First-principles data

With one-shot HSE06 on r2SCAN+rVV10 orbitals and geometries, we obtain for a free-standing (111) film of 2 cation layers cut from polar orthorhombic (Pca21) Hf0.5Zr0.5O2 (polar axis c, Hf and Zr in alternate planes, with 4 H2O taken up on each face per 45 Å² cell) (remark: not checked against measurements; some molecules are loosely bound and turn easily; sensitive to the arrangement of H) a change in ionisation energy from the bare film (from the bulk band edge, mean of both faces) of -1.37 eV.

Calculations on a Pca2_1 ZrO$_2$ (111) slab in vacuum (3 cation layers) (polar along c, each face carrying 4 × 2 F in place of 4 O per 46 Å²) with one-shot HSE06 on r2SCAN+rVV10 orbitals and geometries (remark: not checked against measurements; it may have no barrier to the lower form; only metastable) yield a change in ionisation energy from the bare film (from the bulk band edge, mean of both faces) of 2.23 eV.

Calculations on a free-standing (001) film of 2 cation layers cut from monoclinic (P21/c) HfO2 (with 2 H2O taken up on each face per 26 Å² cell) with one-shot HSE06 on r2SCAN+rVV10 orbitals and geometries (remark: not checked against measurements; sensitive to the arrangement of H) yield a change in ionisation energy from the bare film (from the bulk band edge, mean of both faces) of -1.13 eV.